compound, symmetry, system, functional, remark, surface energy per unit area [J m-2]
LiAlH4, P-43m, "(110) surface, 5.7 Å film", r²SCAN, doubtful: it includes the strain energy of another functional's geometry, 0.16
CaAgAs, P63/mmc, "(11-20) slab, 11.1-Å-thick slab", TPSS, doubtful: it includes the strain energy of another functional's geometry, 0.84
In2NP, P3m1, "(11-20) slab, 9.5-Å-thick slab", PET-OMAD-S (machine-learned potential), -, 0.46
layered perovskite KLaTiO4, -, "(100) slab, 7.6-Å-thick slab", GGA-PBEsol, -, 0.84
NiAg3, Pm-3m, "(111) slab, 4.6-Å-thick slab", PET-OMat-S (machine-learned potential), -, 0.91
α-LiSiNO, -, "(100) slab, 7.8-Å-thick slab", rev-vdW-DF2, doubtful: it includes the strain energy of another functional's geometry, 1.78
wurtzite BeO, P63mc, "(10-10) surface, 9.3 Å film", GGA-PBEsol, -, 1.52
PtCu5, Cmmm, "(010) slab, 10.8-Å-thick slab", MACE-MPA-0 (machine-learned potential), -, 1.46
IrCuAl2, P4/mmm, "(110) slab, 8.4-Å-thick slab", GGA-PBEsol, -, 1.61
AgCrS2, R3m, "(11-20) surface, 5.3 Å film", GGA-PBE, -, 0.62
Ge2Sb2Te5, Cm, "(010) surface, 9.0 Å film", PET-MAD-S 1.6 (machine-learned potential), -, 0.21
ScAg2, I4/mmm, "(001) slab, 13.5-Å-thick slab", GGA-PBE, -, 1.29